Simulation summary

ScAuGa (space group P-6m2) by r2SCAN meta-GGA => CIE 1976 lightness 77, a* 0.00, CIELAB b* (+ yellow, − blue) 11, CIELAB chroma 11
Ni9PdTi2 (space group P4/mmm, #123) by r2SCAN meta-GGA => CIE 1976 lightness 84, a* 1, CIELAB b* (+ yellow, − blue) -3, CIELAB chroma 3
AgCaCuIn (space group F-43m, #216) by r2SCAN meta-GGA => CIE 1976 lightness 90, a* -4, CIELAB b* (+ yellow, − blue) 12, CIELAB chroma 13
CoMn3Ti4 (space group Pmmm, #47) by r2SCAN meta-GGA => CIE 1976 lightness 75, a* 2, CIELAB b* (+ yellow, − blue) 1, CIELAB chroma 2
In5Al (space group Cm) by r2SCAN meta-GGA => CIE 1976 lightness 95, a* 0.00, CIELAB b* (+ yellow, − blue) 0.00, CIELAB chroma 0.00
AgCaPd (space group Imma, #74) by r2SCAN meta-GGA => CIE 1976 lightness 80, a* 5, CIELAB b* (+ yellow, − blue) 2, CIELAB chroma 5
Ga3Ni2Sc (space group P6/mmm, #191) by r2SCAN meta-GGA => CIE 1976 lightness 74, a* 1, CIELAB b* (+ yellow, − blue) 1, CIELAB chroma 1
MoPd2Ti3 (space group Cmmm, #65) by r2SCAN meta-GGA => CIE 1976 lightness 81, a* -4, CIELAB b* (+ yellow, − blue) 2, CIELAB chroma 4
Hf5Ga3 (space group P63/mcm) by r2SCAN meta-GGA => CIE 1976 lightness 80, a* -7, CIELAB b* (+ yellow, − blue) 6, CIELAB chroma 10
AuRhZr (space group I4mm, #107) by r2SCAN meta-GGA => CIE 1976 lightness 72, a* -1, CIELAB b* (+ yellow, − blue) -5, CIELAB chroma 5
AuMg3Rh2 (space group Cmmm, #65) by r2SCAN meta-GGA => CIE 1976 lightness 82, a* 0.00, CIELAB b* (+ yellow, − blue) 7, CIELAB chroma 7
Fe2GaMn (space group Immm, #71) by r2SCAN meta-GGA => CIE 1976 lightness 77, a* 0.00, CIELAB b* (+ yellow, − blue) 3, CIELAB chroma 3
Ga2HfIr3 (space group P4/mmm, #123) by r2SCAN meta-GGA => CIE 1976 lightness 76, a* -5, CIELAB b* (+ yellow, − blue) 2, CIELAB chroma 5
Au3In4K (space group P4/mmm, #123) by r2SCAN meta-GGA => CIE 1976 lightness 90, a* -1, CIELAB b* (+ yellow, − blue) 7, CIELAB chroma 7
NbRu3Ta4 (space group P4/mmm, #123) by r2SCAN meta-GGA => CIE 1976 lightness 83, a* 0.00, CIELAB b* (+ yellow, − blue) 2, CIELAB chroma 2
Au15Sb2Sr2 (space group R-3m, #166) by r2SCAN meta-GGA => CIE 1976 lightness 82, a* 1, CIELAB b* (+ yellow, − blue) 6, CIELAB chroma 7
Co2Hf3Zr4 (space group C2/m, #12) by r2SCAN meta-GGA => CIE 1976 lightness 79, a* -1, CIELAB b* (+ yellow, − blue) 3, CIELAB chroma 4
PdZr3 (space group Pm-3n, #223) by r2SCAN meta-GGA => CIE 1976 lightness 86, a* -3, CIELAB b* (+ yellow, − blue) 6, CIELAB chroma 6
Ge2PdSr2 (space group C2/m, #12) by r2SCAN meta-GGA => CIE 1976 lightness 71, a* -3, CIELAB b* (+ yellow, − blue) 2, CIELAB chroma 4
Ag6LaSn6 (space group Immm, #71) by r2SCAN meta-GGA => CIE 1976 lightness 85, a* 1, CIELAB b* (+ yellow, − blue) 2, CIELAB chroma 2
YNi3Si3 (space group I4/mmm) by r2SCAN meta-GGA => CIE 1976 lightness 71, a* 2, CIELAB b* (+ yellow, − blue) 3, CIELAB chroma 3
Ba3RhZn (space group Pmmn) by r2SCAN+rVV10 => CIE 1976 lightness 78, a* -2, CIELAB b* (+ yellow, − blue) -3, CIELAB chroma 3
AsSe2SiY4 (space group P2/m, #10) by r2SCAN meta-GGA => CIE 1976 lightness 63, a* 1, CIELAB b* (+ yellow, − blue) 1, CIELAB chroma 2
MnPtSi (space group P-6m2, #187) by r2SCAN meta-GGA => CIE 1976 lightness 75, a* 0.00, CIELAB b* (+ yellow, − blue) 1, CIELAB chroma 1